Computed values

[r2SCAN] Ni-doped TiC(111)/4H-SiC(0001) interface (Ni on Ti site), impurity sheet density 0.76×10¹⁴ cm⁻² (remark: an idealized interface; this method failed its lab check on Si and Ge): segregation energy (from the interior of TiC) = -2.65 eV, shift of the electron barrier (doped less clean) = -0.04 eV